compound; space group; case; method; remark; result; measured
ordered Hf₀.₂₅Ti₀.₇₅O₂; C2/m; -; SevenNet-l3i5+D3(BJ) (machine-learned potential); -; formation energy -3.2 eV per atom; -
SrSi₂ (strontium disilicide); -; (001)-oriented film, about 8 Å thick, with Ge for the outermost Si; AM05; -; computed energy band gap 0.0 eV; -
Ti2NbN3; C2/m; (100) surface, 12.9 Å film; DFT (PBEsol); -; density of states N(E) averaged over approximately E_F ± 0.2 eV 0.444 states/eV per atom; -
Pd3Au2CuSn6; P-3m1; Ga substituting for Au, 16.7% Ga; DFT (PBE); -; density of states N(E) averaged over approximately E_F ± 0.4 eV 0.397 states/eV per atom; -
WSiGe; Cmmm; -; RPBE; -; density of states N(E) averaged over approximately E_F ± 0.2 eV 0.144 states/eV per atom; -
TaWO4; Cmmm; -; PET-MAD-S 1.6 (machine-learned potential); -; "polycrystalline shear modulus in the Voigt-Reuss-Hill approximation 121.8 GPa; E_VRH 318.6 GPa; Poisson's ratio from the Hill-averaged bulk and shear moduli 0.308"; -
molysite (ferric chloride); -; two-dimensional structure, 1 layer; rev-vdW-DF2; not the ground state; largest atomic spin magnetic moment 3.842 μB; -
NaLi₂Sc₃N₃Cl₃; Cm; (010) facet, 5.0 Å film; HSEsol; -; VBM depth below vacuum 5.5 eV; -
ordered In₀.₇₅Ga₀.₂₅P₀.₂₅As₀.₇₅; Pmm2; neutral Ga antisite on the In site (next to 3 As and 1 P), 32-atom cell, from the pure elements; PET-OMat-S (machine-learned potential); -; formation energy -0.2 eV; -
SiZrO₄; I-4m2; Ta replacing Zr, under -3.6% of biaxial strain in the (001) plane (on the ordered crystal's own axes), 1 in 5; vdW-DF-C09; -; "net magnetic moment of the simulation cell (spin only) 1 μB; largest atomic spin magnetic moment 0.421 μB"; -
BiSb₃Te₆; Cm; two-dimensional structure, 1 layer; DFT-LDA; -; electron affinity (EA) 4.5 eV; -
ordered W₀.₅Mo₀.₅N; P3m1; neutral N monovacancy (next to 3 Mo and 1 W), 36-atom cell; DFT (PBEsol); -; density of states N(E) averaged over approximately E_F ± 0.4 eV 0.666 states/eV per atom; -
MgPbO2; P4mm; sheet, 4 layers; DFT-LDA; doubtful; electron affinity (EA) 2.9 eV; -
zinc-blende CdS; F-43m; neutral Cd vacancy, 32-atom cell; DFT (PBEsol); doubtful: the moment doesn't fit the electron count, so bands are partly filled on this k-mesh; "computed widest band gap in the vicinity of the Fermi level 1.116 eV; computed highest occupied to lowest unoccupied eigenvalue gap 0.000 eV"; undoped CdS (sphalerite, F-43m): band gap 2.42 eV (298 K)
RuWO5; Amm2; -; DFT (PBEsol); -; "length of lattice vector a 3.737 Å; lattice constant b 3.899 Å; c 12.30 Å; density 6.763 g/cc; average distance from each atom to its closest neighbor 1.880 Å; shortest interatomic distance 1.793 Å"; -
Sr₄As₂O; I4/mmm; Ca replacing Sr (10-fold site), 1 in 20; HSE06 hybrid DFT; -; "computed widest band gap in the vicinity of the Fermi level 1.907 eV; computed highest occupied to lowest unoccupied eigenvalue gap 1.907 eV"; -